Calculated properties

r²SCAN ΔSCF on r²SCAN+rVV10 geometries run on amorphous SiO2 with 4.1 OH per nm², I atom (in HfI2; bonded to Hf; one of 2 alike) of the adsorbed product of the step O-H* + O-HfI3* → (O)2HfI2* + HI (earlier: HfI4 binds at O-H and loses I as HI), coverage 0.69 per nm² (remark: not checked against measurements; one small patch, and a learned potential made the glass; the surface is metastable, as it has a lower form; the product may have lower forms) finished: core-level I 3d5/2 binding-energy shift (relative to I bonded to Hf in gaseous HfI4) = -0.47 eV, initial-state part of the I 3d5/2 shift (relative to I bonded to Hf in gaseous HfI4) = -0.16 eV, final-state (screening) part of the I 3d5/2 shift (relative to I bonded to Hf in gaseous HfI4) = -0.31 eV